Relaxed structures from a DFT study of a vacancy of Cd in CdTe (F-43m)

They can include metastable forms and reference structures, such as a clean host or a free molecule. Learned potentials proposed many of the starting structures, and made any amorphous part.

A periodic cell (Cd127Te128), relaxed in DD-r2SCAN (13.3% exact exchange):
255
Lattice="-13.0835 13.0835 13.0835 13.0835 -13.0835 13.0835 13.0835 13.0835 -13.0835" pbc="T T T"
Cd 12.653 9.5 -9.499
Te 14.728 8.196 -8.195
Te 11.372 11.537 -8.17
Cd 9.8 16.351 -6.561
Cd 6.545 6.537 -6.537
Cd 13.08 6.54 -6.54
Cd 9.775 9.842 -6.53
Te 8.167 4.896 -4.896
Te 14.725 4.919 -4.919
Te 21.254 4.905 -4.905
Te 4.894 8.146 -4.885
Te 11.434 8.189 -4.924
Te 8.146 11.456 -4.888
Te 14.709 11.455 -4.902
Te 4.897 14.725 -4.895
Te 11.452 14.708 -4.936
Te 8.177 17.984 -4.909
Cd 6.533 3.259 -3.258
Cd 13.094 3.278 -3.278
Cd 19.615 3.264 -3.264
Cd 9.809 6.543 -3.275
Cd 16.354 6.565 -3.282
Cd 6.529 9.797 -3.257
Cd 13.064 9.815 -3.271
Cd 3.268 13.087 -3.259
Cd 9.815 13.094 -3.282
Cd 6.532 16.37 -3.265
Cd 3.274 6.532 -3.211
Cd 3.253 19.672 -3.241
Te 8.237 1.658 -1.658
Te 14.721 1.641 -1.641
Te 21.239 1.635 -1.635
Te 4.841 4.814 -1.597
Te 11.47 4.927 -1.647
Te 17.975 4.919 -1.646
Te 8.153 8.147 -1.628
Te 14.719 8.194 -1.643
Te 4.905 11.448 -1.628
Te 11.428 11.445 -1.636
Te 1.628 14.72 -1.625
Te 8.174 14.726 -1.64
Te 4.896 18.012 -1.63
Te 1.636 21.345 -1.634
Te 1.701 0.986 -0.985
Cd 6.659 0 0
Cd 13.096 0 0
Cd 19.614 0 0
Cd 9.851 3.287 0
Cd 16.351 3.28 0.003
Cd 0.054 6.512 0.022
Cd 6.503 6.492 -0.004
Cd 19.608 6.537 0.008
Cd 13.096 6.557 0.003
Cd 3.274 9.812 0.007
Cd 9.792 9.798 -0.003
Cd 6.551 13.083 0
Cd 13.066 13.084 0
Cd 3.274 16.355 -0.006
Cd 9.792 16.369 0.003
Cd 0.054 19.655 -0.021
Cd 3.314 3.099 0.106
Cd 22.89 3.135 0.133
Te 1.701 -0.985 0.986
Te 24.644 1.486 1.486
Te 14.721 -1.641 1.641
Te 21.239 -1.635 1.636
Te 11.468 1.64 1.64
Te 17.974 1.638 1.639
Te 1.636 4.822 1.635
Te 8.233 4.948 1.627
Te 14.721 4.92 1.642
Te 21.241 4.901 1.632
Te 4.896 8.155 1.631
Te 11.467 8.204 1.634
Te 1.628 11.447 1.626
Te 8.174 11.441 1.64
Te 4.905 14.719 1.628
Te 11.428 14.722 1.636
Te 1.625 17.985 1.629
Te 8.237 -1.657 1.658
Te 5.15 1.689 1.689
Cd 3.315 0.106 3.099
Cd 22.89 0.133 3.136
Cd -0.151 3.189 3.189
Cd 3.253 6.495 3.242
Cd 3.275 19.635 3.211
Cd 6.533 -3.258 3.259
Cd 13.094 -3.278 3.278
Cd 19.615 -3.264 3.264
Cd 9.85 0 3.287
Cd 16.351 0.002 3.28
Cd 13.091 3.283 3.283
Cd 19.608 3.277 3.277
Cd 9.847 6.579 3.283
Cd 16.344 6.563 3.286
Cd 0.002 9.791 3.251
Cd 6.532 9.797 3.265
Cd 13.085 9.833 3.292
Cd 3.268 13.08 3.259
Cd 9.815 13.073 3.282
Cd -0.019 16.354 3.269
Cd 6.529 16.37 3.258
Cd 6.679 3.361 3.361
Te 4.841 -1.597 4.815
Te 1.636 1.635 4.822
Te 8.167 -4.896 4.896
Te 14.725 -4.919 4.919
Te 21.254 -4.905 4.905
Te 11.47 -1.647 4.927
Te 17.975 -1.646 4.919
Te 8.233 1.627 4.948
Te 14.721 1.642 4.92
Te 21.241 1.632 4.901
Te -1.642 4.896 4.896
Te 4.914 4.915 4.915
Te 11.458 4.919 4.919
Te 17.972 4.91 4.91
Te 1.637 8.154 4.883
Te 8.177 8.183 4.909
Te 14.72 8.201 4.93
Te -1.616 11.45 4.88
Te 4.898 11.442 4.895
Te 11.452 11.459 4.936
Te -4.931 14.712 4.937
Te 1.636 14.727 4.889
Te 8.146 14.711 4.888
Te -1.65 18.007 4.895
Te 4.895 18.021 4.885
Cd 6.546 -6.537 6.537
Cd 13.08 -6.54 6.54
Cd 9.809 -3.275 6.544
Cd 3.275 -3.211 6.532
Cd 0.054 0.022 6.512
Cd 6.503 -0.004 6.492
Cd 19.607 0.007 6.537
Cd 3.253 3.242 6.495
Cd 0.002 6.523 6.523
Cd 19.625 6.532 6.532
Cd -3.237 9.801 6.505
Cd 3.261 9.797 6.521
Cd 0.012 13.08 6.527
Cd 6.524 13.076 6.546
Cd 9.775 16.325 6.53
Cd -3.275 16.359 6.54
Cd 3.27 16.365 6.519
Cd 16.354 -3.282 6.565
Cd 13.096 0.003 6.557
Cd 9.847 3.282 6.579
Cd 16.344 3.286 6.563
Cd 6.542 6.552 6.552
Cd 13.085 6.561 6.561
Cd 9.8 9.817 6.562
Cd -6.581 13.088 6.592
Te 4.895 -4.885 8.146
Te 8.153 -1.628 8.147
Te -4.851 11.457 8.136
Te 14.728 -8.196 8.196
Te 11.434 -4.924 8.189
Te 14.719 -1.643 8.195
Te 4.896 1.631 8.156
Te 11.467 1.634 8.204
Te 1.637 4.883 8.154
Te 8.177 4.909 8.184
Te 14.72 4.929 8.201
Te -8.17 8.169 8.169
Te -1.625 8.164 8.164
Te 4.889 8.173 8.174
Te 11.441 8.188 8.188
Te 1.637 11.441 8.164
Te 8.158 11.452 8.183
Te 11.372 14.631 8.17
Te -1.614 14.73 8.157
Te 4.892 14.73 8.165
Te -8.243 14.681 8.269
Cd 12.653 -9.499 9.5
Cd -6.405 9.723 9.723
Cd 9.775 -6.53 9.843
Cd 6.529 -3.258 9.797
Cd 13.064 -3.271 9.815
Cd 3.274 0.007 9.812
Cd 9.792 -0.003 9.798
Cd 0.002 3.251 9.791
Cd 6.532 3.265 9.798
Cd 13.085 3.292 9.833
Cd -3.237 6.505 9.801
Cd 3.261 6.521 9.797
Cd 9.8 6.562 9.817
Cd 0.008 9.801 9.801
Cd 6.525 9.807 9.807
Cd -3.233 13.083 9.796
Cd 3.267 13.081 9.804
Cd 12.933 9.895 9.895
Cd 9.806 12.951 9.949
Cd -9.769 12.978 9.985
Te 4.905 -1.628 11.448
Te 11.428 -1.636 11.446
Te 1.628 1.626 11.447
Te 8.174 1.64 11.442
Te -1.616 4.88 11.45
Te 4.898 4.895 11.442
Te 1.637 8.163 11.441
Te -7.933 11.395 11.395
Te -1.616 11.443 11.443
Te 4.891 11.445 11.445
Te 11.372 -8.17 11.537
Te 8.146 -4.888 11.456
Te 14.709 -4.902 11.455
Te 11.452 4.936 11.46
Te -4.851 8.135 11.457
Te 8.158 8.183 11.452
Te 11.561 11.598 11.598
Cd 9.806 9.948 12.951
Cd -9.769 9.985 12.979
Cd 3.268 -3.259 13.087
Cd 9.815 -3.282 13.095
Cd 6.551 0 13.084
Cd 13.066 0 13.084
Cd 3.268 3.259 13.08
Cd 9.815 3.282 13.073
Cd 0.012 6.527 13.08
Cd 6.524 6.546 13.076
Cd -6.581 6.592 13.088
Cd -3.233 9.796 13.083
Cd 3.267 9.804 13.081
Te 11.372 8.17 14.631
Te 4.897 -4.895 14.726
Te 11.452 -4.936 14.708
Te 1.628 -1.626 14.72
Te 8.174 -1.64 14.726
Te 4.905 1.628 14.72
Te 11.428 1.636 14.722
Te -4.931 4.937 14.712
Te 1.636 4.889 14.727
Te 8.146 4.888 14.712
Te -1.614 8.157 14.73
Te 4.891 8.165 14.73
Te -8.243 8.269 14.681
Cd 9.775 6.53 16.325
Cd 9.8 -6.562 16.351
Cd 6.532 -3.265 16.37
Cd 3.274 -0.007 16.356
Cd 9.792 0.003 16.369
Cd -0.019 3.269 16.354
Cd 6.529 3.257 16.37
Cd -3.275 6.54 16.359
Cd 3.27 6.519 16.366
Te 8.177 -4.909 17.984
Te 4.896 -1.631 18.012
Te 1.625 1.629 17.985
Te -1.65 4.895 18.008
Te 4.895 4.885 18.021
Cd 3.274 3.211 19.635
Cd 3.253 -3.241 19.673
Cd 0.054 -0.022 19.655
Te 1.636 -1.634 21.345

A periodic cell (Cd127Te128, charge -2), relaxed in DD-r2SCAN (13.3% exact exchange):
255
Lattice="-13.0835 13.0835 13.0835 13.0835 -13.0835 13.0835 13.0835 13.0835 -13.0835" pbc="T T T"
Cd 13.185 9.909 -9.909
Cd 9.909 13.186 -9.909
Te 8.18 8.18 -8.18
Te 14.707 8.194 -8.193
Te 11.45 11.451 -8.217
Te 8.193 14.707 -8.193
Cd 13.087 6.559 -6.558
Cd 9.837 9.838 -6.578
Cd 6.558 13.088 -6.558
Cd 6.548 6.548 -6.548
Te 8.174 4.905 -4.905
Te 14.715 4.911 -4.911
Te 4.904 8.174 -4.905
Te 11.444 8.182 -4.913
Te 8.182 11.444 -4.913
Te 4.911 14.716 -4.911
Cd 6.521 3.271 -3.271
Cd 13.085 3.273 -3.273
Cd 3.27 6.521 -3.271
Cd 9.812 6.546 -3.277
Cd 16.361 6.538 -3.272
Cd 6.545 9.812 -3.277
Cd 13.088 9.818 -3.286
Cd 3.272 13.086 -3.273
Cd 9.817 13.088 -3.285
Cd 6.538 16.361 -3.272
Cd 19.661 3.246 -3.246
Cd 3.246 19.662 -3.246
Te 8.162 1.631 -1.631
Te 14.722 1.636 -1.636
Te 21.301 1.633 -1.633
Te 4.89 4.891 -1.624
Te 11.445 4.906 -1.635
Te 17.996 4.902 -1.64
Te 1.631 8.163 -1.631
Te 8.172 8.173 -1.632
Te 14.718 8.178 -1.639
Te 4.905 11.445 -1.635
Te 11.448 11.448 -1.639
Te 1.636 14.722 -1.636
Te 8.178 14.719 -1.639
Te 4.902 17.996 -1.64
Te 1.633 21.301 -1.633
Te 1.477 1.478 -1.477
Cd 3.175 3.175 -0.102
Cd 6.483 0 0
Cd 13.083 0 0
Cd 19.683 0 0
Cd 9.798 3.267 -0.004
Cd 16.369 3.267 0.004
Cd 0 6.484 0
Cd 6.525 6.526 -0.004
Cd 13.083 6.542 0
Cd 3.266 9.799 -0.004
Cd 9.811 9.811 -0.002
Cd 0 13.084 0
Cd 6.542 13.084 0
Cd 3.266 16.369 0.004
Cd 0 19.684 0
Te 1.477 -1.477 1.477
Te -1.477 1.478 1.477
Te 8.162 -1.63 1.631
Te 14.722 -1.635 1.636
Te 21.301 -1.633 1.633
Te 4.866 1.633 1.633
Te 11.445 1.636 1.636
Te 18.005 1.631 1.63
Te 1.633 4.867 1.633
Te 8.171 4.902 1.639
Te 14.722 4.906 1.635
Te -1.631 8.163 1.631
Te 4.902 8.172 1.639
Te 11.448 8.178 1.638
Te 1.636 11.446 1.635
Te 8.178 11.449 1.638
Te -1.636 14.722 1.636
Te 4.905 14.722 1.635
Te 1.631 18.005 1.631
Te -1.633 21.301 1.633
Cd 19.661 -3.246 3.246
Cd 3.175 -0.101 3.175
Cd -0.102 3.175 3.175
Cd 6.506 3.246 3.246
Cd 3.246 6.506 3.246
Cd -3.246 19.662 3.246
Cd 6.521 -3.27 3.27
Cd 13.085 -3.272 3.272
Cd 9.798 -0.004 3.266
Cd 16.369 0.005 3.266
Cd 13.082 3.273 3.272
Cd 19.646 3.271 3.27
Cd -3.27 6.521 3.27
Cd 9.806 6.538 3.271
Cd 16.355 6.546 3.277
Cd -0.004 9.799 3.266
Cd 6.538 9.807 3.271
Cd 13.079 9.818 3.285
Cd -3.273 13.086 3.272
Cd 3.272 13.082 3.272
Cd 9.817 13.08 3.285
Cd 0.004 16.369 3.266
Cd 6.545 16.355 3.277
Cd 3.27 19.646 3.27
Te 8.174 -4.904 4.904
Te 14.715 -4.911 4.911
Te 4.89 -1.623 4.89
Te 11.445 -1.635 4.905
Te 17.996 -1.639 4.901
Te 1.633 1.633 4.866
Te 8.171 1.64 4.901
Te 14.722 1.635 4.905
Te -1.624 4.891 4.89
Te 4.903 4.904 4.903
Te 11.452 4.912 4.911
Te 17.993 4.905 4.904
Te -4.905 8.174 4.904
Te 1.64 8.172 4.901
Te 8.179 8.179 4.909
Te 14.723 8.182 4.912
Te -1.635 11.445 4.905
Te 4.911 11.452 4.911
Te 11.453 11.453 4.921
Te -4.911 14.716 4.911
Te 1.635 14.722 4.905
Te 8.182 14.724 4.912
Te -1.64 17.996 4.901
Te 4.904 17.994 4.904
Cd 6.548 -6.547 6.547
Cd 3.27 -3.27 6.521
Cd 9.812 -3.277 6.545
Cd 16.361 -3.271 6.538
Cd 0 0 6.483
Cd 6.525 -0.004 6.525
Cd 13.083 0 6.542
Cd 3.246 3.246 6.505
Cd -3.271 3.271 6.521
Cd 9.806 3.272 6.538
Cd 16.355 3.278 6.545
Cd -6.548 6.548 6.547
Cd -0.004 6.526 6.525
Cd 6.536 6.536 6.536
Cd -3.277 9.812 6.545
Cd 3.271 9.807 6.538
Cd 0 13.084 6.542
Cd -3.272 16.361 6.538
Cd 3.277 16.355 6.545
Cd 13.087 -6.558 6.558
Cd 13.079 6.559 6.558
Cd 9.813 9.814 6.562
Cd -6.558 13.088 6.558
Cd 6.558 13.08 6.558
Te 8.18 -8.18 8.18
Te 14.707 -8.193 8.193
Te 4.904 -4.904 8.174
Te 11.444 -4.912 8.182
Te 1.631 -1.63 8.162
Te 8.172 -1.631 8.172
Te 14.718 -1.638 8.178
Te -1.631 1.631 8.162
Te 4.901 1.64 8.171
Te 11.448 1.639 8.178
Te -4.905 4.905 8.174
Te 1.64 4.902 8.171
Te 8.179 4.91 8.179
Te 14.723 4.913 8.182
Te -8.18 8.18 8.18
Te -1.632 8.173 8.172
Te 4.91 8.179 8.179
Te 11.46 8.194 8.193
Te -4.913 11.444 8.182
Te 1.638 11.449 8.178
Te 8.193 11.46 8.193
Te -8.193 14.707 8.193
Te -1.639 14.719 8.178
Te 4.912 14.724 8.182
Cd 9.837 -6.577 9.837
Cd 6.545 -3.277 9.812
Cd 13.088 -3.285 9.817
Cd 3.266 -0.004 9.798
Cd 9.811 -0.001 9.811
Cd -0.004 3.267 9.798
Cd 6.538 3.272 9.806
Cd 13.079 3.286 9.817
Cd -3.277 6.546 9.812
Cd 3.271 6.538 9.806
Cd 9.813 6.563 9.813
Cd -6.578 9.838 9.837
Cd -0.002 9.811 9.811
Cd 6.562 9.814 9.813
Cd -3.285 13.088 9.817
Cd 3.285 13.08 9.817
Cd 13.185 -9.908 9.909
Cd 12.982 9.909 9.909
Cd 9.909 12.982 9.909
Cd -9.909 13.186 9.909
Te 8.182 -4.912 11.444
Te 4.905 -1.635 11.445
Te 11.448 -1.638 11.448
Te 1.636 1.636 11.445
Te 8.178 1.639 11.448
Te -1.635 4.906 11.445
Te -4.913 8.182 11.444
Te 1.638 8.178 11.448
Te -1.639 11.448 11.448
Te 11.45 -8.217 11.45
Te 4.911 4.912 11.451
Te 11.453 4.922 11.453
Te 8.193 8.194 11.46
Te -8.217 11.451 11.45
Te 4.921 11.453 11.453
Te 11.606 11.606 11.606
Cd 9.908 9.909 12.982
Cd 6.558 -6.558 13.087
Cd 3.272 -3.272 13.085
Cd 9.817 -3.285 13.087
Cd 0 0 13.083
Cd 6.542 0 13.083
Cd -3.273 3.273 13.085
Cd 3.272 3.273 13.081
Cd 9.817 3.286 13.079
Cd 0 6.542 13.083
Cd -6.558 6.559 13.087
Cd 6.558 6.559 13.079
Cd -3.286 9.818 13.088
Cd 3.285 9.818 13.079
Cd 9.909 -9.908 13.185
Cd -9.909 9.909 13.185
Te 8.193 -8.193 14.707
Te 4.911 -4.911 14.715
Te 1.636 -1.635 14.722
Te 8.178 -1.638 14.718
Te -1.636 1.636 14.722
Te 4.905 1.635 14.722
Te -4.911 4.912 14.715
Te 1.635 4.906 14.722
Te 8.182 4.913 14.723
Te -8.193 8.194 14.707
Te -1.639 8.178 14.718
Te 4.912 8.182 14.723
Cd 6.538 -3.271 16.36
Cd 3.266 0.005 16.369
Cd 0.004 3.267 16.369
Cd 6.545 3.278 16.355
Cd -3.272 6.538 16.361
Cd 3.277 6.546 16.355
Te 4.901 -1.639 17.996
Te 1.631 1.631 18.004
Te -1.64 4.902 17.996
Te 4.904 4.905 17.993
Cd 3.27 3.271 19.646
Cd 3.246 -3.246 19.661
Cd 0 0 19.683
Cd -3.246 3.246 19.661
Te 1.633 -1.633 21.301
Te -1.633 1.633 21.301

A periodic cell (Cd127Te128), relaxed in r2SCAN:
255
Lattice="-13.1149 13.1149 13.1149 13.1149 -13.1149 13.1149 13.1149 13.1149 -13.1149" pbc="T T T"
Cd 12.684 9.524 -9.523
Te 14.765 8.216 -8.216
Te 11.399 11.568 -8.191
Cd 6.562 6.553 -6.553
Cd 13.112 6.557 -6.557
Cd 9.824 16.39 -6.577
Cd 9.801 9.867 -6.548
Te 8.187 4.908 -4.908
Te 14.76 4.932 -4.932
Te 21.306 4.916 -4.916
Te 4.907 8.166 -4.897
Te 11.461 8.209 -4.936
Te 8.167 11.483 -4.901
Te 14.744 11.482 -4.912
Te 11.48 14.743 -4.949
Te 4.909 14.761 -4.907
Te 8.197 18.027 -4.921
Cd 6.548 3.267 -3.267
Cd 13.125 3.286 -3.286
Cd 19.662 3.272 -3.272
Cd 9.833 6.56 -3.283
Cd 16.393 6.581 -3.29
Cd 6.545 9.821 -3.266
Cd 13.095 9.838 -3.278
Cd 3.276 13.119 -3.267
Cd 9.839 13.126 -3.29
Cd 6.548 16.409 -3.273
Cd 3.283 6.548 -3.218
Cd 3.26 19.721 -3.247
Te 8.256 1.662 -1.662
Te 11.497 4.939 -1.65
Te 18.018 4.93 -1.65
Te 14.757 1.645 -1.645
Te 21.29 1.639 -1.639
Te 4.851 4.824 -1.6
Te 8.171 8.165 -1.632
Te 14.755 8.214 -1.647
Te 4.918 11.475 -1.632
Te 11.454 11.473 -1.639
Te 1.632 14.755 -1.629
Te 8.194 14.761 -1.644
Te 4.908 18.055 -1.634
Te 1.64 21.399 -1.638
Te 1.691 0.993 -0.993
Cd 6.674 0 0
Cd 13.127 0 0
Cd 19.662 0 0
Cd 9.874 3.295 0
Cd 16.39 3.288 0.003
Cd 0.056 6.527 0.023
Cd 6.517 6.506 -0.004
Cd 13.127 6.572 0.003
Cd 19.655 6.553 0.007
Cd 3.283 9.835 0.006
Cd 9.815 9.821 -0.003
Cd 6.567 13.115 0
Cd 13.097 13.115 0
Cd 3.283 16.394 -0.006
Cd 9.815 16.409 0.003
Cd 0.056 19.703 -0.022
Cd 3.319 3.1 0.101
Cd 22.944 3.141 0.137
Te 1.691 -0.993 0.993
Te 24.708 1.484 1.484
Te 14.756 -1.645 1.645
Te 21.29 -1.639 1.64
Te 11.495 1.644 1.644
Te 18.018 1.642 1.642
Te 1.64 4.831 1.638
Te 14.756 4.932 1.647
Te 21.293 4.912 1.636
Te 8.252 4.96 1.631
Te 4.908 8.175 1.635
Te 11.495 8.224 1.638
Te 1.632 11.474 1.629
Te 8.194 11.469 1.645
Te 4.918 14.755 1.633
Te 11.454 14.757 1.64
Te 1.629 18.028 1.633
Te 8.256 -1.662 1.662
Te 5.162 1.693 1.693
Cd 3.319 0.101 3.1
Cd 22.944 0.137 3.141
Cd -0.154 3.195 3.195
Cd 3.26 6.509 3.248
Cd 3.283 19.682 3.218
Cd 6.548 -3.267 3.267
Cd 13.125 -3.286 3.287
Cd 19.662 -3.272 3.272
Cd 9.874 0 3.295
Cd 16.39 0.003 3.288
Cd 13.122 3.291 3.291
Cd 19.655 3.285 3.285
Cd 9.87 6.595 3.29
Cd 16.383 6.579 3.295
Cd 0.002 9.814 3.258
Cd 6.548 9.821 3.273
Cd 13.117 9.857 3.301
Cd 3.276 13.111 3.267
Cd 9.839 13.104 3.291
Cd -0.019 16.393 3.277
Cd 6.545 16.409 3.266
Cd 6.695 3.369 3.37
Te 4.851 -1.6 4.825
Te 1.64 1.638 4.831
Te 8.187 -4.908 4.908
Te 14.76 -4.932 4.932
Te 21.306 -4.916 4.916
Te 11.497 -1.65 4.939
Te 18.018 -1.65 4.93
Te 14.756 1.647 4.932
Te 21.293 1.636 4.912
Te -1.646 4.907 4.907
Te 4.925 4.927 4.927
Te 11.485 4.931 4.931
Te 18.015 4.922 4.922
Te 1.641 8.173 4.894
Te 8.197 8.203 4.921
Te 14.755 8.221 4.942
Te -1.62 11.477 4.891
Te 4.91 11.469 4.907
Te 11.48 11.487 4.949
Te -4.943 14.747 4.95
Te 8.167 14.747 4.901
Te 1.64 14.762 4.901
Te -1.654 18.051 4.906
Te 4.907 18.064 4.897
Te 8.252 1.631 4.96
Cd 3.283 -3.218 6.548
Cd 0.056 0.022 6.527
Cd 6.517 -0.005 6.507
Cd 3.26 3.248 6.509
Cd 0.002 6.538 6.538
Cd 19.673 6.548 6.548
Cd -3.245 9.825 6.52
Cd 3.268 9.82 6.536
Cd 0.013 13.112 6.543
Cd 3.278 16.405 6.534
Cd 9.801 16.363 6.548
Cd 6.562 -6.553 6.553
Cd 13.112 -6.557 6.558
Cd 9.833 -3.283 6.56
Cd 16.393 -3.29 6.581
Cd 13.128 0.003 6.573
Cd 19.655 0.007 6.553
Cd 9.87 3.29 6.595
Cd 16.383 3.295 6.579
Cd 6.558 6.567 6.568
Cd 13.116 6.577 6.577
Cd 9.824 9.84 6.577
Cd -6.598 13.119 6.609
Cd 6.54 13.108 6.562
Cd -3.282 16.398 6.556
Te 14.765 -8.216 8.216
Te 4.907 -4.897 8.166
Te 11.461 -4.936 8.209
Te 8.172 -1.632 8.166
Te 14.755 -1.647 8.214
Te 4.908 1.635 8.175
Te 11.495 1.638 8.224
Te 1.641 4.894 8.173
Te 8.197 4.921 8.203
Te 14.755 4.942 8.221
Te -8.19 8.188 8.188
Te -1.63 8.184 8.184
Te 4.9 8.193 8.193
Te 11.469 8.208 8.208
Te -4.863 11.484 8.155
Te 1.641 11.468 8.183
Te 8.178 11.479 8.203
Te 11.399 14.662 8.192
Te -1.618 14.765 8.176
Te 4.903 14.765 8.185
Te -8.264 14.715 8.291
Cd 12.684 -9.524 9.524
Cd -6.42 9.745 9.746
Cd 6.545 -3.266 9.821
Cd 13.095 -3.278 9.838
Cd 3.283 0.006 9.836
Cd 9.815 -0.003 9.821
Cd 0.002 3.258 9.815
Cd 6.548 3.273 9.821
Cd -3.245 6.52 9.825
Cd 3.268 6.536 9.821
Cd 9.824 6.577 9.84
Cd 0.007 9.824 9.824
Cd 6.54 9.83 9.831
Cd -3.241 13.115 9.82
Cd 3.275 13.112 9.828
Cd 9.801 -6.548 9.867
Cd 13.117 3.3 9.857
Cd 12.961 9.92 9.92
Cd -9.796 13.014 10.015
Cd 9.829 12.978 9.974
Te -7.953 11.422 11.423
Te 8.167 -4.901 11.483
Te 14.744 -4.913 11.482
Te 4.918 -1.633 11.475
Te 11.455 -1.64 11.473
Te 1.632 1.629 11.475
Te 8.194 1.644 11.469
Te -1.62 4.891 11.477
Te 4.91 4.907 11.469
Te 11.48 4.949 11.487
Te -4.863 8.155 11.484
Te 1.641 8.183 11.469
Te 8.178 8.203 11.479
Te -1.62 11.47 11.471
Te 4.903 11.473 11.473
Te 11.399 -8.192 11.568
Te 11.593 11.631 11.631
Cd -9.796 10.015 13.014
Cd 9.829 9.974 12.979
Cd 3.276 -3.267 13.119
Cd 9.839 -3.29 13.126
Cd 6.567 0 13.115
Cd 13.097 0 13.115
Cd 3.276 3.267 13.111
Cd 9.839 3.29 13.104
Cd 0.013 6.542 13.112
Cd -6.598 6.608 13.12
Cd 6.54 6.562 13.108
Cd -3.241 9.82 13.115
Cd 3.275 9.827 13.112
Te 11.48 -4.949 14.743
Te -4.943 4.95 14.747
Te 8.167 4.901 14.747
Te 11.399 8.192 14.662
Te -8.264 8.291 14.715
Te 4.909 -4.907 14.761
Te 1.632 -1.629 14.755
Te 8.194 -1.644 14.761
Te 4.918 1.633 14.755
Te 11.455 1.64 14.757
Te 1.64 4.901 14.762
Te -1.618 8.176 14.766
Te 4.903 8.185 14.765
Cd 9.824 -6.577 16.39
Cd 6.548 -3.273 16.409
Cd 3.283 -0.006 16.395
Cd 9.815 0.003 16.409
Cd -0.019 3.277 16.394
Cd 6.546 3.266 16.409
Cd 3.278 6.534 16.405
Cd 9.801 6.548 16.363
Cd -3.282 6.555 16.398
Te 8.197 -4.921 18.027
Te 1.629 1.633 18.028
Te 4.908 -1.634 18.055
Te -1.654 4.906 18.051
Te 4.907 4.897 18.065
Cd 3.26 -3.248 19.721
Cd 0.056 -0.022 19.703
Cd 3.283 3.218 19.682
Te 1.64 -1.638 21.399
